Simulation summary

Q: What does r²SCAN give for a (100) film of SnPtSe (~9 Å thick, outermost Sn replaced by Ge)?
A: The ionization potential is 4.97 eV.

Task: estimate the AM05 result for Zn substituting for Al in AuCu2AlS4 (I-42m) (1 in 4) (remark: doubtful: it includes the strain energy of another functional's geometry).
Answer: substitution energy 1.59 eV

Task: estimate the TASK result for a (100)-oriented surface of Al<sub>3</sub>Ti<sub>2</sub> (No. 139) (8.3 Å thick film).
Answer: density of states within about 0.2 eV of the Fermi level 0.593 states/eV per atom

Q: What does HSE give for Ba<sub>2</sub>SiO<sub>2</sub>S<sub>2</sub> (No. 11)?
A: The calculated band gap is 4.45 eV.